Calculated properties

α-cristobalite SiO2(101) with 4.9 single silanols per nm², reaction O-Sb(NMe2)2* + H2S → O-Sb(NMe2)(SH)* + HNMe2 (co-reactant's ligand exchange; following O-H* + Sb(NMe2)3 → O-Sb(NMe2)2* + HNMe2; the grafted Sb is bonded to one O of the surface), 1.63 nm² cell | transition-state theory on ωB97M-V//r2SCAN+rVV10 with a CCSD(T) cluster correction (remark: r2SCAN+rVV10 missed its lab check on barriers) | base-10 logarithm of the per-site rate (s⁻¹, per free site) of barrier crossing from the gas at 1 Torr and 100 °C 1.0 | base-10 logarithm of the per-site rate (s⁻¹, per free site) of barrier crossing from the gas at 1 Torr and 200 °C 1.2 | base-10 logarithm of the per-site rate (s⁻¹, per free site) of barrier crossing from the gas at 1 Torr and 300 °C 1.3 | base-10 logarithm of the per-site rate (s⁻¹, per free site) of barrier crossing from the gas at 1 Torr and 400 °C 1.4 | log10 of the rate constant in s⁻¹ from the adsorbed state at 100 °C 6.9 | log10 of the rate constant in s⁻¹ from the adsorbed state at 200 °C 7.9
rearranged form of amorphous HfO2 with F, then modified (O replaced by 2 F: 0.8 per nm²), recoil ejection of HfF from the surface, kick along the outward normal to the group HfF as a whole, which has 2 Hf-O and 5 Hf-F bonds to the surface and whose Hf lies 1.77 Å below the highest atom, 1.19 nm² cell at 0 K | r2SCAN molecular dynamics (remark: not checked against measurements; it probably comes clear as an ion, and the cost of making it neutral is counted; may be off, as the trajectory didn't conserve energy well; a learned potential made the glass; the threshold for a recoil of one of its atoms alone could be quite different) | recoil threshold E_th, Hf removed as HfF5 16.2 eV
cubic Y2O3 (space group Ia-3), Au_Y, Wyckoff position 24d, coordinated by 6 O at an average distance of 2.28 Å | HSE06 (remark: spin-orbit coupling matters here, and is left out; less sure for a partly filled d or f shell; the carriers may be the host's own; a charge may not be stable; the host's gap may be too narrow) | trap level E_t − E_v (2-/4-) 5.21 eV | trap depth E_c − E_t (2-/4-) 0.45 eV
Ge(100)-2×1 with each dimer capped by one OH and one H and all OH aligned along one side of the row, etch step (*Ge)2(*GeH)Ge(OH) + H2O(g) + H2O(g) → (*Ge)2Ge(OH)2 + *GeH2 + H2O(g) (H2O breaking the Ge-Ge dimer bond, with a second H2O as the proton's relay), reactive Ge, pre-reaction bond lengths O 1.80, Ge 2.44, Ge 2.45, Ge 2.51 Å, 2.51 Å bond broken, 1.28 nm² supercell | r2SCAN+rVV10 (remark: not checked against measurements) | pre-reaction coadsorption energy of the two molecules (negative values indicate binding) -1.43 eV | energy of the separated products relative to the separated reactants -0.19 eV | reaction energy from separated reactants to adsorbed products -0.80 eV | desorption energy E_des of the volatile product 0.61 eV
F interstitial in amorphous In-Ga-Zn-O (In:Ga:Zn = 1:1:2), avg. over sites | DD-PBE0 + transition-state theory with r2SCAN prefactors (remark: a learned potential made the glass; not checked against measurements; a lower hop is often missed; one hop doesn't show how mobile it is) | decimal logarithm of the per-second rate for F hopping to another site over the lowest barrier, charge -1, at 100 °C -2.2 | decimal logarithm of the per-second rate for F hopping to another site over the lowest barrier, charge -1, at 250 °C 2.1 | decimal logarithm of the per-second rate for F hopping to another site over the lowest barrier, charge -1, at 400 °C 4.5
w-AlN, P_Al, M_tot = 1 μ_B at q = -1, M_tot = 0 μ_B at q = -2 | HISS (remark: one charge is never the lowest (negative U); such barriers missed their lab check, and real ones can be far lower) | ΔE_b for electron capture, q = -1 (classical, from potential energy curves along the configuration coordinate) 0.08 eV | activation barrier for capture of an electron at charge -1, Marcus model 0.09 eV
a shorted capacitor of wurtzite Al0.67Sc0.33N (0001) between Pt(111) electrodes, 8 cation planes thick, ordered alloy with zigzag chains of the rarer cation, fcc Pt strained to fit the film, single domain, with 1/3 O added for each outermost cation at its top interface, at the bottom electrode | PBEsol on r2SCAN+rVV10 geometries (remark: the same calculation in r2SCAN+rVV10 missed its lab check; an interface reacted; includes any change in the interface's bonding) | Δφ_Bn on switching P from pointing toward the electrode to pointing away from it -0.55 eV
wurtzite ZnO (space group P63mc), substitutional vanadium on the zinc site, q = +1, S = 2/2, without phonon–carrier scattering, orientational average | HSE06 (partly with r2SCAN force constants) + T-matrix and Boltzmann transport (remark: the same calculation in r2SCAN missed its lab check on dopants that give free carriers; the defect's scattering is probably a little low; leaves out scattering by the defect's spin or reorientation) | threshold defect concentration (10% decrease in lattice thermal conductivity κ_lat, 300 K) 1.2e+20 cm⁻³
H:Si0.5Ge0.5(100)-(2×1) with both atoms of every dimer singly H-terminated, W atom (in F5W; bonded to 5 F, and to Si of the surface) of the adsorbed product of the step Si-H* + WF6 → Si-WF5* + HF, adsorbed at an areal density of 0.82/nm² | r2SCAN+rVV10 (remark: one random arrangement of the alloy; the product may have lower forms) | length of the shortest tungsten–fluorine bond 1.85 Å | longest W–F bond length 1.89 Å | length of the W-Si bond to the substrate 2.55 Å | height above the topmost non-hydrogen atom of the adsorbate-free surface 2.1 Å
β-Si3N4(0001) with surface group densities of 6.0 nm⁻² for NH2 and 6.0 nm⁻² for NH, etch step (*N)2(*NH)Si(SH) + HF(g) + H2O(g) → (*N)2SiF(SH) + *NH2 + H2O(g) (HF breaking the Si-N back bond (to *NH), with H2O as the proton's relay), simulation cell of 1.50 nm² | r2SCAN+rVV10 | zero-point energy difference, transition state minus isolated reactants 0.23 eV
amorphous indium-gallium oxide (1:2 In:Ga), In atom (with a share of the trapped electrons; neighbours O at 2.17, 2.29, 2.31 and 2.34 Å; nearest metal Ga at 2.60 Å; 3.25 Å from the defect) at interstitial H (charge -1; as a hydroxyl; nearest metals Ga at 2.4 Å, Ga at 2.5 Å, Ga at 2.6 Å, Ga at 2.6 Å and In at 2.8 Å) | HSE06 ΔSCF on r2SCAN geometries (remark: not checked against measurements; a learned potential made the glass; metals trap two of the electrons, and in HSE06 such forms are almost never as stable as charge +1; includes a lasting rearrangement of the glass; without the cell's charged background, about 0.2 eV higher per unit of positive charge) | In 3d XPS binding energy shift vs. the mean over In atoms in the defect-free film -0.28 eV
wurtzite GaN (space group P63mc), (S_N + F_N) complex, charge +1, atom: S with 4 Ga at 2.26 to 2.38 Å, part of the defect | HSE06 ΔSCF on r2SCAN geometries (remark: such values missed their lab check, which had only other elements) | S 2p core-level shift with respect to S_N in the +1 charge state -0.18 eV
(Ca, Zr) co-doped layered hexagonal AlN with 16.7% Ca and 16.7% Zr on the cation sites, layers held flat, Al32Ca8Zr8N48 SQS supercell, one configuration, coherent with wurtzite (0001) at -2% biaxial strain | r2SCAN+rVV10 (remark: not checked against measurements) | a-axis lattice constant 3.240 Å | c-axis lattice constant 4.861 Å
thermal ALD of ZrSi2 on Si-terminated ZrSi2(021) (axes c < a < b) from Zr(N(CH3)2)4, then SiH3N(CH3)2, doses: 10 Pa for 2 s then 100 Pa for 10 s, with 5 s purges | a mean-field microkinetic model on optB88-vdW//rev-vdW-DF2 (worse than guessing on published processes) (remark: this model missed its lab check; growth from the precursor alone may be false; the model has no sink for the precursor's carbon, so any that stays limits growth; unlimited, CVD-like growth from an endless supply of gas, with solid C favoured; the precursor alone deposits more if its residues can form a compound; not yet steady) | net Si gain per ALD cycle at a substrate temperature of 300 °C 1.9 atoms/nm² | net Zr gain per ALD cycle at a substrate temperature of 300 °C 0.94 atoms/nm²
amorphous indium-gallium oxide (1:5 In:Ga), H atom (neighbours Ga at 1.53 Å (which has 3 O); nearest O at 2.37 and 2.40 Å) at interstitial H (charge -1; as H on metal; nearest metals Ga at 1.5 Å, Ga at 2.7 Å, Ga at 2.8 Å, Ga at 2.9 Å and Ga at 3.1 Å) | LAK on r2SCAN geometries (remark: such values missed their lab check, which had only other elements; a learned potential made the glass; usually not the lowest form at this charge) | electric quadrupole coupling constant C_Q of the ²H nucleus 0.084 MHz | η_Q 0.05
TiBr4 on H-precovered (8.8 nm⁻²) Al-terminated γ-TiAl(110), in-plane cell area 1.37 nm² | optB88-vdW//rev-vdW-DF2 (remark: the same calculation in rev-vdW-DF2 missed its lab check on clean surfaces) | E_ads (negative if bound) -2.57 eV | change in adsorption energy relative to the clean surface (positive = weaker binding) -0.16 eV
reaction Al(CH3)2BrCl* → Al(CH3)BrCl* + CH3* on Al-terminated D0₂₃-ZrAl3(110) | rev-vdW-DF2 (remark: this method missed its lab check) | transition-state energy relative to the adsorbed reactant 1.10 eV
the gas-phase ligand exchange HfH3(CH3O) + AlH3 → HfH4 + AlH2(CH3O) | ωB97X-D3(BJ) | length of the new hafnium–hydrogen bond in the first reaction product 1.85 Å | Hf–H Mayer bond order in the first product (new bond) 0.96 | Hirshfeld charge of Hf in the first product 0.76 e | interatomic distance R(Al-O) of the newly created bond in the second product 1.69 Å | Mayer bond order (MBO) of the newly formed Al–O bond in the second product 1.17 | Hirshfeld (stockholder) charge on the second product's Al atom 0.56 e
solid Ga(C8H11N2)2(Me) (C8H11N2 has SMILES CC(C)N=Cc1ccc[n-]1), molecular crystal, space group P21/c, 8 formula units per primitive cell, hypothetical packing copied from the Al analogue | PBE0-D4//rev-vdW-DF2 (remark: the same calculation in rev-vdW-DF2 missed its lab check on differences between like compounds) | magnitude of the static lattice energy (vibrations neglected) 125.6 kJ mol⁻¹ | sublimation enthalpy at 298 K, estimated as the static lattice energy magnitude minus 2RT 120.7 kJ mol⁻¹ | static sublimation energy (D4 dispersion term only) 127.2 kJ mol⁻¹
otherwise H-terminated Si(110), reaction Ge2H5* + H* → GeH2* + GeH4(g) (elimination from an adsorbed fragment; the group's GeH3 leaves with the other site's H, and its Ge atom bonds to that site) at two bonded surface atoms (Si-Ge2H5 and Si-H), in-plane supercell area of 1.25 nm² | HSE06-D3(BJ)//r2SCAN+rVV10 with a ωB97M-V cluster correction (remark: not checked against measurements) | reaction energy to the separated products 2.00 eV | reaction energy to the bound products, pre-desorption 1.79 eV | desorption energy of the gaseous byproduct 0.21 eV
clean silver (111) surface, ordered monolayer of the phosphonic acid C6H7O3P (R-PO(OH)2 → RPO3* + H2, R = phenyl), 3.97 molecules/nm², 2 per cell | rev-vdW-DF2 (remark: not checked against measurements) | ΔE_rxn per molecule (vs uncoated surface + gas, negative if favourable) 0.00 eV | area-normalized reaction energy with respect to the uncoated substrate and the vapor (negative values favorable) 0.0 eV/nm² | bare-substrate work function 4.80 eV
additional Ar atom in a-WSi2, averaged over cells, excluding ZPE | PBEsol on rescaled r2SCAN geometries (remark: not checked against measurements; a site's energy may be too low, if the glass itself settled; a cell of the glass isn't fully settled; the settled glass's own saddles weren't calculated, which makes the barrier unsure; a most stable site has a host atom moved to another place, and a lower one may have been missed; the chain of hops may not join up in DFT; for H in metallic glasses such barriers are mostly above the measured ones; a learned potential made the glass) | activation energy of the diffusion coefficient 4.56 eV
gas-phase reaction RuCp2 + Si(NH2)(OSiH3)3 → Ru(NH2)Cp + Si(OSiH3)3(cyclo[CHCHCHCHCH]), second reactant: a molecular model of an amino group on oxide; surface modeled: silicon oxynitride | PW6B95-D3(BJ)//ωB97X-D3(BJ) (remark: not checked against measurements; another of the model's groups binds in the highest saddle, which may lie too low) | H(TS) − ΣH(isolated starting reactants) at 298 K for step 1 of 2 on the singlet path 211.3 kJ mol⁻¹
AlCl2I on Al-terminated Ni2Al3(10-11) | optB88-vdW//rev-vdW-DF2 (remark: the same calculation in rev-vdW-DF2 missed its lab check on binding energies) | harmonic-oscillator adsorption free energy at 10 Pa, 200 °C -1.47 eV | harmonic-oscillator adsorption free energy at 10 Pa, 300 °C -1.21 eV | harmonic-oscillator adsorption free energy at 10 Pa, 400 °C -0.95 eV